compound & space group & case & functional & remark & result \\
\hline
TaMoRh3Co3 & P-6m2 & neutral Co-on-Rh antisite, 24-atom cell & HSE06 & - & density of states N(E) averaged over approximately E_F ± 0.4 eV 0.353 states/eV per atom; spin polarization ratio near the Fermi energy -10.24 %; largest local spin magnetic moment μ_spin 1.974 μ_B \\
Co3Cr & #194 & neutral Co-on-Cr antisite, 24-atom supercell & PBEsol & doubtful & density of states N(E) averaged over approximately E_F ± 0.4 eV 1.092 states/eV per atom; spin polarization ratio near the Fermi energy -10.68 %; net spin magnetization integrated over the cell 11.92 μ_B; largest local spin magnetic moment μ_spin 1.745 μ_B \\
Al4Cu3La2Pd & #115 & neutral La-on-Pd antisite, 40 atoms per supercell, pure elements as reference & PBEsol & - & formation energy 2.58 eV \\
Ir7Pt & #225 & neutral Ir-on-Pt antisite, 32-atom cell, Ir-rich growth conditions & r2SCAN & - & formation energy -0.18 eV \\
Ba2O9SrTi3 & #8 & - & PBEsol & - & computed largest eigenvalue gap in the neighborhood of the Fermi level 2.067 eV; computed E_LUMO − E_HOMO 2.067 eV \\
LaRuSn3 & #107 & (100) surface, 9.5 Å thick layer & HSE06 & - & electron work function 4.19 eV \\
Hg2U & #191 & (11-20) surface, 12.7 Å thick layer & TASK & - & density of states N(E) averaged over approximately E_F ± 0.2 eV 0.798 states/eV per atom; spin polarization ratio near the Fermi energy 45.25 %; largest local spin magnetic moment μ_spin 3.547 μ_B \\
Zr2PtGe2 & P4/mbm & neutral Pt-on-Ge antisite, 30-atom cell & HISS & doubtful: the average over energy may be far from the value at the Fermi level itself, and can even change the other way & density of states N(E) averaged over approximately E_F ± 0.4 eV 0.287 states/eV per atom \\
InGa3PAs3 & P3m1 & - & r2SCAN & - & length of lattice vector a 4.032 Å; lattice parameter c 13.35 Å \\
Al2BiPd9 & #123 & substitutional Cd impurity at the Bi site, 1-in-4 replacement & r2SCAN & doubtful: the result may have an error that comes from the set-up or the analysis & average bond length at the dopant site (12 nearest neighbors) 2.843 Å \\
WSnS4 & C2/m & - & rev-vdW-DF2 & - & density of states N(E) averaged over approximately E_F ± 0.4 eV 0.390 states/eV per atom \\
Sr3GeO & Imma & As substituting for Ge, 1 in 8 & r2SCAN & - & length of lattice vector a 7.118 Å; unit-cell edge length b 10.06 Å; lattice parameter c 7.156 Å; average bond length at the dopant site (12 nearest neighbors) 3.598 Å; relative change in volume per atom -0.398 % \\
2H-NbSe2 & P63/mmc & Pt substituting for Nb, 1 in 8 & r2SCAN+D3(BJ) & doubtful: the average over energy may be far from the value at the Fermi level itself, and can even change the other way & density of states N(E) averaged over approximately E_F ± 0.4 eV 0.443 states/eV per atom \\
C4NbSiTi2 & #156 & (11-20) surface, 4.9 Å thick layer & PET-OMAD-S (machine-learned potential) & - & specific surface energy 2.00 J/m^2 \\
AuSbYb & #186 & (10-10) surface, 8.1 Å thick layer & SevenNet-l3i5 (machine-learned potential) & - & specific surface energy 0.66 J/m^2 \\
Hf2Si2W & #127 & (101) surface, 13.0 Å thick layer & r2SCAN & - & computed bandgap 0.00 eV \\